First-principles data

(010) Pt₅NiGe₃ surface (Amm2), 11.5 Å film by r²SCAN+rVV10 → D(E) averaged from about 0.2 eV below to about 0.2 eV above E_F 0.347 states/eV per atom
Si-III, substitutional vanadium, 1 in 64 by MACE-MPA-0 (machine-learned potential) → substitution energy E_sub 1.3 eV